First-principles data

We ran HSE06 on r2SCAN geometries on a Zn atom (bonded to 5 O at 2.00 to 2.16 Å) in amorphous phase of In-Ga-Zn-O with 2:1:3 cation stoichiometry (quenched, defect-free, sample ID 2) (remark: such values missed their lab check; a learned potential made the glass) and found that its ⁶⁷Zn quadrupole coupling constant (C_Q) is 18.8 MHz.

When an O atom (bonded to 3 Ga; 3.86 Å from the defect) at interstitial H (charge -1; as H on metal; nearest metals In at 1.8 Å, Zn at 2.2 Å, Zn at 2.9 Å, Zn at 2.9 Å and Ga at 3.1 Å) in amorphous phase of In-Ga-Zn-O with 1:3:2 cation stoichiometry is calculated with LAK on r2SCAN geometries (remark: such values missed their lab check; a learned potential made the glass; usually not the lowest form at this charge; includes a lasting rearrangement of the glass), the C_Q (e²qQ/h) of ¹⁷O is 4.40 MHz.

We ran r2SCAN + T-matrix and Boltzmann transport on a niobium-for-zinc substitution in indium gallium zinc oxide (ZnInGaO$_{4}$) [#160] (orientationally averaged, ordered configuration, 1×10²⁰ cm⁻³ defects in the +3 charge state, without scattering by free carriers) (remark: this method missed its lab check on dopants that give free carriers; the real, disordered material conducts heat much less well) and found that its κ$_{L}$ (300 K, defect mass perturbation only) is 23.9 W/(m K).

We ran r2SCAN+rVV10 on a vanadium-for-tin substitution in tetragonal tin monoxide and found that its shortest V–O bond length, q = +1 is 1.95 Å, its Δr(V) from the lattice site, q = +1 is 0.43 Å, its shortest V–O bond length, q = 0 is 1.97 Å and its Δr(V) from the lattice site, q = 0 is 0.45 Å.

We ran r2SCAN+rVV10 on Pca2₁ HfO$_{2}$ with Si on 6.25% of cation sites, the dopants filling neighbouring cation planes one after another along b (fully relaxed (zero stress), Hf$_{30}$Si$_{2}$O$_{64}$ supercell, single ferroelectric domain, Voigt axes 1 ∥ long lattice vector and 3 ∥ P counted from fluorite) (remark: not checked against measurements; linear only in small strains) and found that its d$_{33}$,f of a substrate-clamped film along the c axis is -5.61 pm/V.

We ran scalar-relativistic ωB97M-V on the Os–Pt pair (neutral atoms, isolated) (zero of energy at infinitely separated atoms, lowest electronic state obtained) (remark: not checked against measurements) and found that its interaction energy ΔE$_{int}$ at 0.45 Å is 7773.5 eV, its interaction energy ΔE$_{int}$ at 0.5 Å is 5430.4 eV, its interaction energy ΔE$_{int}$ at 0.6 Å is 2768.1 eV, its interaction energy ΔE$_{int}$ at 0.7 Å is 1525.0 eV, its interaction energy ΔE$_{int}$ at 0.8 Å is 875.5 eV and its interaction energy ΔE$_{int}$ at 0.9 Å is 516.4 eV.

We ran r2SCAN+rVV10 on a top Ni atom (originally bonded to 5 Cl) carrying 2 HCOO (the surface has 2 Cl fewer) on (10$\bar{1}$4)-oriented NiCl$_{2}$ surface (1.44 nm² slab cell) and found that its Bader atomic charge of Ni is 1.22 e, its summed ligand Bader charge is -1.34 e, its Δz(Ni), outward positive is 0.29 Å, its d$_{min}$(Ni–surface) is 2.28 Å and its remaining surface coordination of the Ni atom, ligands excluded is 3.

When GaN (wurtzite), Ca content 33.3% and Nb content 16.7% of cation sites (0 GPa, Ga$_{24}$Ca$_{16}$Nb$_{8}$N$_{48}$ quasirandom supercell, single configuration, one polar domain) is calculated with HSE (remark: the same calculation in r2SCAN+rVV10 missed its lab check; uncertain, as one strain is very soft; functionals disagree widely), the piezoelectric tensor component d$_{33}$ is 5.1 pm/V.

We ran harmonic transition-state theory on rev-vdW-DF2 on the surface reaction SiI$_{2}$N(CH$_{3}$)$_{2}$(a) → SiIN(CH$_{3}$)$_{2}$(a) + I(a) on the Si termination of hexagonal MoSi$_{2}$(10$\bar{1}$1) (remark: this method missed its lab check on barriers) and found that its log10 k$_{fwd}$ (s⁻¹) at 200 °C is 12.3, its log10 k$_{fwd}$ (s⁻¹) at 300 °C is 12.4 and its log10 k$_{fwd}$ (s⁻¹) at 400 °C is 12.4.

We ran RPBE//rev-vdW-DF2 on the decomposition of surface-bound CH$_{2}$CH$_{2}$CCCHCHC to surface-bound CHCH$_{2}$CCCHCHC and hydrogen adatom on Ir(211) (remark: not checked against measurements) and found that its reaction energy E$_{rxn}$, non-interacting separate adsorbates is -0.32 eV.

We ran rev-vdW-DF2 on the reaction Al(N(CH3)2)(EtCp)* → Al(N(CH3)2)* + (EtCp)* on Al/Co-terminated CoAl(110) (remark: this method missed its lab check; the program warned about an electronic state) and found that its barrier height from the adsorbed reactant to the transition state is 0.45 eV.

When free-standing hexagonal BN monolayer with one B atom replaced by Mo is calculated with rev-vdW-DF2 (remark: the electrons may not be bound; the conduction band edge is a weakly bound state; such values missed their lab check), the charge-state transition level (0/-) under the CBM is 0.00 eV.

We ran r2SCAN+rVV10 on the reaction ZrCl4 → ZrCl3* + Cl* on bare TiN(100) slab (in-plane cell area 1.16 nm²) (remark: not checked against measurements) and found that its energy of the adsorbed products relative to the separated reactants is -2.44 eV.

We ran r2SCAN + a Boltzmann size-effect model on Rh [Fm-3m] ((001) top surface, current in that plane and perpendicular to [110], single crystal with fully diffuse surfaces) and found that its thin-film resistivity at 295 K and 5 nm thickness is 8.14 micro-ohm cm, its thin-film resistivity at 295 K and 10 nm thickness is 6.33 micro-ohm cm and its thin-film resistivity at 295 K and 20 nm thickness is 5.37 micro-ohm cm.

We ran B2GP-PLYP-D3(BJ)//ωB97X-D3(BJ) on the process GeCl$_{3}$(NSi$_{2}$H$_{6}$)(g) + e⁻ → GeCl$_{3}$(g) + NSi$_{2}$H$_{6}$⁺(g, rearranged) + 2e⁻ (remark: not checked against measurements) and found that its thermodynamic threshold (T = 0 K) is 9.68 eV.

When an ordered monolayer of the carboxylic acid C7HF5O2 (R-COOH → RCOO* + ½ H2, R = pentafluorophenyl) on clean Cu(111) is calculated with rev-vdW-DF2 (remark: this kind of calculation missed its lab check), the surface coverage that minimizes the energy per molecule (out of 2.6, 3.04 and 3.64) is 3.64 molecules/nm².

When single In atom on free-standing monolayer 1H-WSe$_{2}$ with a single W vacancy (relaxed adsorption geometry, approach from above) is calculated with r2SCAN+rVV10 (remark: this method missed its lab check), the z coordinate relative to the sheet's mid-plane is 3.66 Å.

We ran r2SCAN + SOC + Boltzmann transport with a constant relaxation time on yttrium dodecaboride (YB$_{12}$) [#225] (r2SCAN-relaxed structure) (remark: the same calculation in r2SCAN missed its lab check on Hall coefficients for a constant mean free path) and found that its ordinary R$_{H}$ (295 K, B → 0) is -4.53 ×10⁻¹⁰ m³/C.

When an O atom (neighbours Ga at 1.84 Å (which has 4 O), Ga at 1.88 Å (4 O), Zn at 1.98 Å (4 O); 3.63 Å from the defect) at an O vacancy (charge 0; the missing O was bonded to 2 Ga and 1 Zn; nearest metals Ga at 1.3 Å, Ga at 1.3 Å, Zn at 3.0 Å, Zn at 3.0 Å and Zn at 3.5 Å) in amorphous In-Ga-Zn oxide (In:Ga:Zn = 1:3:6) is calculated with r²SCAN (remark: not checked against measurements; a learned potential made the glass; includes a lasting rearrangement of the glass; with the core hole its sign may differ), the O 1s XPS binding energy shift (initial-state approximation) referenced to the mean of all O sites in the defect-free film is -0.11 eV and the initial-state O 1s core-level shift (CLS) from the same atom's binding energy in the pristine structure is -0.74 eV.

We ran r²SCAN on molybdenum (Mo) [#229] (tensile axis ∥ [221], all other σ$_{ij}$ = 0) (remark: not checked against measurements; approximate; only a few wavevectors were tested) and found that its soft-phonon-limited theoretical strength (true stress) is 32.5 GPa and its relative elongation ΔL/L$_{0}$ at the first loss of stability is 21.1 %.

We ran rev-vdW-DF2 on the reaction AlH(N(CH3)2)2* → AlH(N(CH3)2)* + N(CH3)2* on Al/Ni-terminated NiAl(110) and found that its Al-N bond length in the transition state (breaking bond) is 2.88 Å, its absolute value of the transition-state imaginary frequency, frozen slab is 128 1/cm, its Q$_{ads}$^TS (Bader, net) is -0.07 e and its zero-point energy correction to the forward activation energy is -0.07 eV.

We ran ωB97M-V//ωB97X-D3(BJ) on the gas-phase dissociative ionization e⁻ + Y(EtCp) → Y⁺ + EtCp + 2 e⁻ (remark: not checked against measurements; a ground state's spin is unsure; spin-contaminated) and found that its thermodynamic threshold (T = 0 K) is 10.16 eV.

When a tungsten-for-indium substitution in zinc-blende indium phosphide [#216] is calculated with r2SCAN+rVV10 with HSE06 band edges, the zero-phonon line for hole capture in charge state 0 is 1.15 eV, the Franck–Condon shift for hole capture at charge 0 is 0.10 eV and the photoluminescence linewidth at 300 K for recombination of a valence-band hole with the defect in charge state 0 is 0.17 eV.

When a 3-atom Sb cluster on Ti(0001) (lowest flat-lying form) is calculated with GGA-PBEsol (remark: the program warned about an electronic state; the slab's magnetism may be an artefact), the r$_{min}$(Sb-Sb) within the cluster is 3.26 Å, the d$_{min}$ to surface Ti is 2.68 Å, the net Hirshfeld spin moment of the cluster is 0.0 Bohr magnetons and the binding energy of the cluster to the surface, relative to the free cluster in the same frozen geometry (positive if bound) is 10.34 eV.

When the etch step (*O)Si(OH)3 + H2O(g) + NH3(g) → *OH + NH3(g) + Si(OH)4(g) (H2O breaking the last Si-O back bond, with NH3 as the proton's relay; once the site has reacted with 2 H2O) on (101) surface of α-cristobalite SiO$_{2}$ with a single-silanol density of 4.9 nm⁻² (A$_{cell}$ = 1.63 nm²) is calculated with transition-state theory on r2SCAN+rVV10 (remark: this method missed its lab check on barriers; the products lie above the transition state), the log base 10 of the per-second reaction rate constant of the adsorbed species at 25 °C is -6.1, the log base 10 of the per-second reaction rate constant of the adsorbed species at 250 °C is 1.6 and the log base 10 of the per-second reaction rate constant of the adsorbed species at 600 °C is 5.7.

We ran r2SCAN + T-matrix and Boltzmann transport on an indium-for-boron substitution in cubic boron arsenide (with 1 × 10²⁰ cm⁻³ of charge-neutral defects) (remark: this method missed its lab check) and found that its mean phonon scattering rate at 1.5 THz due solely to defect-induced IFC changes is 0.20 ns⁻¹, its mean phonon scattering rate at 2 THz due solely to defect-induced IFC changes is 0.72 ns⁻¹, its mean phonon scattering rate at 3 THz due solely to defect-induced IFC changes is 6.3 ns⁻¹, its mean phonon scattering rate at 4 THz due solely to defect-induced IFC changes is 100 ns⁻¹, its mean phonon scattering rate at 6 THz due solely to defect-induced IFC changes is 64 ns⁻¹ and its mean phonon scattering rate at 8 THz due solely to defect-induced IFC changes is 36 ns⁻¹.

We ran PBE0-D3(BJ)//ωB97X-D3(BJ) on the gas-phase dissociation BCl2(NEtMe) → BCl2 + NEtMe (remark: not checked against measurements) and found that its BDE at 0 K is 5.16 eV.

We ran PBE0-D3(BJ) on r2SCAN+rVV10 geometries on the reaction Si-O + H2O → Si-OH + H-O of one molecule with one Si-O bond in non-crystalline Si$_{2}$N$_{2}$O (one representative site, d(Si–O) = 1.61 Å, ∠Si–O–Si = 122°, attacked Si bound to 3 O + 1 N, leaving O to 2 Si) (remark: not checked against measurements; a learned potential made the glass) and found that its insertion energy of the intact molecule from the gas phase to a site beside the bond in the empty glass is -0.12 eV.

When the gas-phase dissociative ionization e⁻ + PH2(vinyl) → PH2 + C2H3⁺ + 2 e⁻ is calculated with r2SCAN-D4//ωB97X-D3(BJ) (remark: not checked against measurements), the thermodynamic threshold (T = 0 K) is 11.91 eV.

We ran rev-vdW-DF2 on SiI2N(C(CH3)(NCH3))(CH3) adsorbed on Ni/Si-terminated NiSi(111) (remark: some starts fell apart, so it may be short-lived) and found that its d$_{max}$(Si-I) within the adsorbate is 2.57 Å.

When a Si atom (in C2H6ClSi; bonded to 2 C and Cl, and to N of the surface) of the adsorbed product of the step N-H* + SiMe3Cl → N-SiMe2Cl* + CH4 on β-Si$_{3}$N$_{4}$(0001) slab terminated by 6.0 NH$_{2}$ and 6.0 NH per square nanometer of surface (surface coverage 0.67 nm⁻²) is calculated with HSE06 ΔSCF on r2SCAN+rVV10 geometries (remark: its lab check passed, but had no case like this; the product may have lower forms), the binding energy E$_{b}$ of the silicon 2p3/2 level with respect to the vacuum level of the surface without adsorbates (calibrated to one measured line) is 105.53 eV and the Si 2p3/2 BE shift from the substrate signal is 0.85 eV.

When SrAu$_{2}$In$_{2}$ [#62] (relaxed using the r2SCAN functional, b the shortest axis and c the longest) is calculated with LAK, the ballistic-limit conductance per cross-sectional area, current crossing the (001) plane is 0.286 ×10¹⁵ S/m², the ballistic-limit conductance per cross-sectional area, current crossing the (100) plane is 0.323 ×10¹⁵ S/m², the ballistic-limit conductance per cross-sectional area, current crossing the (010) plane is 0.444 ×10¹⁵ S/m², the ballistic-limit conductance per cross-sectional area, current crossing the (110) plane is 0.422 ×10¹⁵ S/m², the ballistic-limit conductance per cross-sectional area, current crossing the (101) plane is 0.319 ×10¹⁵ S/m² and the ballistic-limit conductance per cross-sectional area, current crossing the (011) plane is 0.431 ×10¹⁵ S/m².